Calculated properties

With DFT (r2SCAN), we obtain for CrMn/a-SiO$_{2}$ (remark: a learned potential made the glass) an effective workfunction Φ$_{eff}$ of 4.163 eV and a metal work function after separation from the dielectric of 4.201 eV.

Calculations on Pnnm NiSb2(010) on Cmcm Sr3Sn2O7(001) with r²SCAN+rVV10 (remark: this method failed a lab check: work of separation) yield a W$_{sep}$ of 0.95 J/m².

Calculations on MgIn on 3C-SiC(001) with r²SCAN with HSE06 band edges (remark: this method failed its lab check) yield an electron barrier height of 0.27 eV and a hole barrier height of 1.95 eV.

Calculations on crystalline NbZrN2 on amorphous ZrO2 with 2 O/nm² between them with r²SCAN with HSE06 band edges (remark: a learned potential made the glass; doubtful) yield a hole barrier height of 3.783 eV.

With r²SCAN+rVV10, we obtain for WS$_{2}$(0001) on SnS$_{2}$(0001) a W$_{sep}$ of 0.27 J/m², a shortest nearest-neighbour distance across the interface of 3.41 Å and an interface dipole potential step ΔV of -0.03 eV.

Calculations on a Zn/ZnO(10$\bar{1}$0) Schottky junction with r²SCAN with HSE06 band edges (remark: this method failed its lab check) yield an electron barrier height of 0.01 eV and a hole barrier height of 2.49 eV.

With r²SCAN with HSE06 band edges, we obtain for a V$_{2}$C/GaN(0001) Schottky junction (remark: this method failed its lab check) an electron barrier height of 0.02 eV and a hole barrier height of 3.13 eV.

Calculations on a Ni$_{2}$Ga$_{3}$/GaN(000$\bar{1}$) Schottky junction with DFT (r2SCAN) yield a specific interfacial energy of 1.58 J/m².

Calculations on Ti$_{3}$AlC$_{2}$(0001) on PtSe$_{2}$(0001) with r²SCAN+rVV10 yield a W$_{sep}$ of 2.97 J/m², a shortest nearest-neighbour distance across the interface of 2.43 Å and a contact potential difference (CPD) of -0.18 eV.

Calculations on TaSb$_{2}$(001) on SrAs(10$\bar{1}$0) with r²SCAN+rVV10 (remark: this method failed a lab check: work of separation) yield a W$_{sep}$ of 1.73 J/m².

Calculations on N substituting for Ge at the interface between GaAs and the Ge(001) substrate (1.55×10¹⁴ atoms/cm²) with hybrid DFT (HSE06) yield an energy of the substitutional solute deep inside the Ge region, relative to the primary interface site of 0.40 eV and a ΔE (substituting for Ge in Ge atomic layer 2, relative to the main interface site) of 0.00 eV.

Calculations on PtGe2 on GaSb(001) with DFT (r2SCAN) yield a specific interfacial energy of 0.37 J/m².